First-principles data

a vacant oxygen site near the boundary between amorphous Al2O3 and the (-201) face of β-phase Ga2O3 (layer: amorphous Al2O3, distance from interface 1: 3.4 Å, bonded atoms: 3 Al) was studied in HSE06 (remark: one site in one model; a lower structure may be missing; this method missed its lab check), where its Fermi-level position of the +2/0 charge-state crossover above the β-Ga2O3 VBM equals 4.06 eV, its transition level below conduction band of β-Ga2O3 (+2/0) equals 0.14 eV, its ε(+2/0) − E_VBM, a-Al2O3 equals 3.38 eV and its depth of the (+2/0) defect level below the conduction band edge of amorphous Al2O3 equals 2.06 eV.